NiSi in #62, point defect Cr_Ni / PBEsol on r2SCAN geometries (remark: not checked against measurements) / heat of solution of chromium (references: bulk Cr and bulk Ni): 1.32 eV
adsorbate-free amorphous Al2O3, one impact of a neutral 25 eV H atom, incidence along the surface normal, lateral distance 0.79 Å to the O atom 0.6 Å below the top and 0.88 Å to the Al atom 1.2 Å below the top, slab temperature 0 K, at peak projectile force / r2SCAN molecular dynamics (remark: the slab is thin for this impact; one trajectory, not a mean; a learned potential made the glass) / projectile position along the inward surface normal, with the highest host atom as zero: 5.10 Å
a-SiO2 slab with a trimethylsilyloxy surface density of 2.1/nm² and a surface OH density of 2.1/nm², etch step (*O)3Si(OH) + HF(g) + NH3(g) → (*O)3SiF + H2O(g) + NH3(g) (HF replacing OH, with NH3 as the proton's relay), at the silicon atom originally bound to oxygen at 1.60, 1.61, 1.62 and 1.65 Å, with the 1.62 Å bond being cleaved, 1.45 nm² slab model / HSE06-D3(BJ)//r2SCAN+rVV10 (remark: not checked against measurements; one patch of a glass that a learned potential made; one site of one small amorphous model) / reaction energy from separated reactants to separated products: -0.07 eV / reaction energy from separated reactants to adsorbed products: -1.24 eV / E_des (both gaseous products together): 1.17 eV
a-GaZnO (Ga:Zn = 1:1), O atom (bonded to 2 Ga and 1 Zn; 2.94 Å from the defect) at an O vacancy (charge +2; the missing O was bonded to 2 Ga and 1 Zn; nearest metals Zn at 2.5 Å, Ga at 2.9 Å, Ga at 2.9 Å, Zn at 2.9 Å and Ga at 3.1 Å) / LAK on r2SCAN geometries (remark: such values missed their lab check; a learned potential made the glass; includes a lasting rearrangement of the glass) / C_Q(¹⁷O): 6.06 MHz
Ru(0001)-(2×2) with 0.25 ML of O in hcp sites, surface Ru atom (bonded to 9 Ru, and to C of the adsorbate; 1.2 Å below the adsorbate-free surface's top heavy atom) beside the adsorbed product of the step InMe3 → InMe2* + Me*, adsorption density 0.99 nm⁻² / r2SCAN ΔSCF on r2SCAN+rVV10 geometries (remark: its lab check passed, but had no case like this; the product may have lower forms) / Ru 3d5/2 binding energy (referenced to the Fermi level, calibrated to one measured line): 279.63 eV / E_B(Ru 3d5/2) − E_B(substrate Ru 3d5/2): -0.37 eV / initial-state contribution to the Ru 3d5/2 core-level shift relative to the substrate peak: -0.35 eV / relaxation contribution to the Ru 3d5/2 chemical shift with respect to the substrate peak: -0.02 eV
O_i near the a-HfO2/a-In3GaZn2O8 interface, at a depth of 5.1 Å in amorphous HfO2 from interface 1, bonded to 3 Hf + 1 O for q = +2 and to 3 Hf for q = -2 / HSE06 hybrid DFT (remark: one site in one model; one charge is only metastable; the glass itself may hold the carrier; the defect moves or rebonds away from this site; a charge may be bound only by the small cell; this method missed its lab check) / E_t − E_v (+1/0), a-HfO2: 0.08 eV / depth of the (+1/0) defect level below the conduction band edge of amorphous HfO2: 5.48 eV
reaction N2H4* → 2 NH2* on Rh(111) precovered with 1.9 (MeCp) per nm², in-plane cell area 1.57 nm² / RPBE//rev-vdW-DF2 (remark: not checked against measurements) / ΔE of reaction with adsorbates at infinite separation: -1.31 eV
polar orthorhombic (Pca21) Hf0.5Zr0.5O2 with S on 1.56% of the anion sites, stress-free, one quasi-random Hf16Zr16O63S cell, uniform polarization reversal with oxygen crossing the cation planes, through Pbcm / HSE06 on r2SCAN+rVV10 geometries / theoretical energy gap (at the transition state): 4.8 eV
hydroxyl-covered monoclinic HfO2(001) with 7.6 bridged OH groups per nm², band of the Mo-O stretch of O bonded to Mo (one mode per cell) at the reacting site after the step O-H* + MoO2Cl2 → O-MoO2Cl* + HCl, in-plane cell area of 1.1 nm² / GGA-PBEsol (remark: not checked against measurements; the product may have lower forms) / IR intensity per cell with the field normal to the surface: 73 km/mol
gas-phase abstraction step [Cu(dmap)2] + CH3 → [Cu(CH3N(CH3)CH2C(CH3)O)(dmap)] + CH4, dmap: 1-dimethylamino-2-propoxide / ωB97M-V//ωB97X-D3(BJ) (remark: spin-contaminated) / Eckart tunnelling factor κ at 100 °C for the highest TS: 2.1 / Eckart tunnelling factor κ at 200 °C for the highest TS: 1.6 / Eckart tunnelling factor κ at 300 °C for the highest TS: 1.4 / Eckart tunnelling factor κ at 400 °C for the highest TS: 1.2
ZB InP, P_In–Si_In center, ground-state configuration in each charge state / DD-r2SCAN / relaxation volume at charge +2, Fermi level at the top of the valence band: -23.8 Å3 / Ω_rel for q = +2 with E_F at the conduction-band minimum: 4.3 Å3 / minimum dE_f/dε over defect orientations for biaxial tensile strain in the (001) plane, q = +2, E_F at the VBM: 65 meV/% / upper bound over defect orientations of the formation energy change per unit tensile biaxial strain in the (001) plane, charge +2, Fermi level at VBM: 111 meV/% / rate of change of the formation energy with uniaxial-stress tensile strain along [110], q = +2, Fermi energy at the valence band edge, lowest value over orientations: -13 meV/% / upper limit over orientations of the formation energy vs. tensile strain slope, uniaxial stress along [110], charge +2, Fermi energy at the valence band edge: 81 meV/%
Si(100)-(2×1) with one NH2 and one H coadsorbed on each dimer in a non-alternating arrangement along the row, surface Si atom (bonded to N and 2 Si, and to O of the adsorbate; 1.6 Å below the adsorbate-free surface's top heavy atom) beside reacted HCOOH (inserted into a surface Si-Si bond), adsorption density 0.85 nm⁻² / PBEsol ΔSCF on r2SCAN+rVV10 geometries (remark: other products may be lower) / Si 2p3/2 binding energy (referenced to the vacuum level of the adsorbate-free surface, calibrated to one measured line): 104.59 eV / E_B(Si 2p3/2) − E_B(substrate Si 2p3/2): 1.21 eV
H diffusion along the coincidence-site-lattice interface between Mo(110) and β-Si3N4(0001), near-coincidence 15:2 cell, rotated through 19.5°, Si3N4 layer under 3.6% and 1.5% in-plane strain / RPBE (remark: the same calculation in r2SCAN missed its lab check; an idealized interface) / segregation energy from the Mo lattice interior, most stable bulk site as reference (negative = stable segregation): -1.03 eV
Ti2AlN in #194, vacancy-assisted Ga migration, occupying the Al lattice site, associated with a missing Al atom / r2SCAN meta-GGA (remark: this method missed its lab check; diffusion in real samples may be far faster) / diffusion activation energy at the equilibrium vacancy concentration, bulk Al reference: 3.97 eV
HfZrO4 in #7, W_Hf–H_i center, net magnetization 1 μB (q = -2), 0 μB (q = -3), metastable geometry for q = -3 / r2SCAN meta-GGA (remark: such barriers missed their lab check, and real ones can be far lower) / ΔE_b for electron capture, q = -2 (classical, from potential energy curves along the configuration coordinate): 0.15 eV / Marcus barrier for electron capture in charge state -2: 0.15 eV
Si0.5Ge0.5(100)-(2×1):Cl with one Cl per dimer atom, C atom (in C4H10AlO; bonded to 3 H and C; one of 2 alike) of reacted AlMe2(OiPr) (split into C4H10AlClO (with Cl from the slab, with no bond to the surface) and CH3 (on Ge)), adsorption density 0.82 nm⁻² / PBEsol ΔSCF on r2SCAN+rVV10 geometries (remark: its lab check passed, but had no case like this; one random arrangement of the alloy; other products may be lower) / C 1s binding energy (referenced to the vacuum level of the adsorbate-free surface, calibrated to one measured line): 289.50 eV